First-principles data

V_Mo with a neighbouring H adatom in free-standing 1L 2H-MoS2; rev-vdW-DF2 (remark: not checked against measurements); formation energy when neutral (from H2 gas and bcc Mo) 6.55 eV
vanadium on W's site beside a vacancy of S in free-standing monolayer 2H-WS2; r2SCAN+rVV10 (remark: a lower bound, as the guest's own compounds aren't counted; not checked against measurements); formation energy when neutral (W-rich, with V from bcc V) 1.65 eV; formation energy when neutral (S-rich, with V from bcc V) 0.38 eV
an adatom of Au on free-standing monolayer 2H-MoTe2; hybrid DFT (HSE06) (remark: not checked against measurements); formation energy when neutral (from fcc Au) 2.12 eV
O2 at an selenium site in freestanding monolayer 2H-WSe2; hybrid DFT (HSE06) (remark: not checked against measurements); formation energy when neutral (from O2 gas and solid Se) -1.26 eV
Al on B's site beside a vacancy of N in free-standing monolayer h-BN; rev-vdW-DF2 (remark: not checked against measurements); formation energy when neutral (from fcc Al, α-B and N2 gas) 7.23 eV
Sb on Mo's site in free-standing monolayer 2H-MoSe2; rev-vdW-DF2 (remark: a lower bound, as the guest's own compounds aren't counted; not checked against measurements); formation energy when neutral (Mo-rich, with Sb from solid Sb) 4.65 eV; formation energy when neutral (Se-rich, with Sb from solid Sb) 2.80 eV
Al-for-Hf substitution in a freestanding 1T-phase HfS2 monolayer; rev-vdW-DF2 (remark: depends on the cell's size; a carrier spreads over the cell; a lower bound, as the guest's own compounds aren't counted; not checked against measurements); formation energy when neutral (Hf-rich, with Al from fcc Al) 3.05 eV; formation energy when neutral (S-rich, with Al from fcc Al) -1.67 eV
an adatom of S on free-standing monolayer phosphorene; rev-vdW-DF2 (remark: not checked against measurements); formation energy when neutral (from α-S) 0.04 eV
W on Hf's site in free-standing monolayer 1T-HfSe2; rev-vdW-DF2 (remark: not checked against measurements); formation energy when neutral (from bcc W and hcp Hf) 4.06 eV
an adatom of O on free-standing monolayer 1T-PtSe2; r2SCAN+rVV10 (remark: not checked against measurements); formation energy when neutral (from O2 gas) -0.57 eV